First-principles data

When Pt4ZnCd2Al (space group Fmm2) is calculated with r²SCAN+SOC (remark: doubtful: it includes the strain energy of another functional's geometry), the E_mix (ref. Pt4Zn3Al and Pt4Cd3Al, both I4/mmm) is 50.97 meV atom⁻¹.